Computed values

Crystal; Symmetry; System; Method; Remark; Theoretical energy gap [eV]; lab value
Tl₃SCl; C2/m; -; PBEsol; doubtful: the gap is so narrow that the bands may be crossed or inverted; 0.1; -
yttrium(III) sulfide; R3̄; -; HSE12+SOC; -; 3.6; Y2S3 (monoclinic, P21/m): band gap = 2.58 eV
ordered CuAl₀.₅Ga₀.₅SeTe; C2; -; evGW0@r2SCAN; -; 1.4; -
ScTaIr2; Cmmm; -; r2SCAN+SOC; -; 0.0; -
Rb₂ZnGeSe₄; I4̄2m; (100) in-plane biaxial strain of -1%; LDA; -; 1.4; -
BaCu₂O₂; I4₁/amd; under 9 GPa pressure; B3LYP; -; 3.3; -
zincblende aluminum antimonide; -; (110) in-plane biaxial strain of +0.75%; HSE06; -; 1.7; unstrained AlSb (F-43m): band gap = 1.58 eV (indirect)
Sn5Si3; Cm; -; HSE06; -; 0.4; -